First-principles data

| compound | theory | remark | valence-band offset (film minus the substrate) [eV] | conduction-band offset (film minus the substrate) [eV] |
|---|---|---|---|---|
| orthorhombic DyCl3(010)/cubic AlSb(111)B heterostructure | r²SCAN+rVV10 with HSE06 band edges | 4f levels left out | -2.89 | 0.339 |
| hexagonal K3P(10-10)/hexagonal ZnO(11-20) heterostructure | r²SCAN+rVV10 with HSE06 band edges | - | 2.26 | 0.609 |